Simulation summary

Formula  Symmetry  Case  Method  Remark  Result
WS2 (tungsten disulphide)  P-6m2  W monovacancy (V_W), 2h site at (1/3, 2/3, 0.32)  r2SCAN+rVV10 with HSE06 band edges  further charges may be stable  zero-phonon energy for hole capture at a centre of charge -2 1.02 eV; lattice relaxation energy for hole capture by the -2 charge state 0.07 eV; peak emission energy E_em for hole capture at charge -2 (if radiative) 0.95 eV; 300 K emission peak width (FWHM) for capture of a VBM hole by the -2 charge state 0.14 eV
C10Cl8  P21/c  C vacancy, site 4e at 0.34 0.06 0.3  r2SCAN+rVV10 with HSE06 band edges  -  zero-phonon line for electron capture in charge state 0 1.64 eV; structural relaxation energy after a defect of charge 0 captures an electron 0.42 eV; average vibrational quantum for electron capture by a centre of charge 0 56 meV; classical energy barrier to non-radiative electron capture by the defect in charge state 0 0.89 eV; E_em (radiative e⁻ capture, initial charge 0) 1.22 eV; free-to-bound emission linewidth at 300 K (electron capture in charge state 0) 0.40 eV
olivine-type calcium orthogermanate  -  O self-interstitial (O_i)  r2SCAN with HSE06 band edges  -  zero-phonon energy for hole capture at a centre of charge -1 2.91 eV; lattice relaxation energy for hole capture by the -1 charge state 2.48 eV
Pb(OH)I  Pnma  Pb vacancy  r2SCAN with HSE06 band edges  -  zero-phonon line for electron capture in charge state -1 2.85 eV; structural relaxation energy after a defect of charge -1 captures an electron 1.01 eV; average vibrational quantum for electron capture by a centre of charge -1 24 meV; Huang–Rhys factor S (lower bound, electron capture, q = -1) 41.7; classical energy barrier to non-radiative electron capture by the defect in charge state -1 0.83 eV; E_em (radiative e⁻ capture, initial charge -1) 1.84 eV